Compound & Space group & Functional & Elastic stiffness constant C$_{13}$ [GPa] & Elastic stiffness constant C$_{33}$ [GPa] & Elastic stiffness constant C$_{44}$ [GPa] & Direction-averaged Drude plasma frequency [eV] & in-plane Drude plasma frequency [eV] & Drude ħω_p (c-axis component) [eV] \\
\hline
tetragonal intermetallic Y$_2$ScCu & P4mm, tetragonal & DFT (PBEsol) & 43.36 & 72.45 & 36.19 & 3.407 & 3.865 & 2.224 \\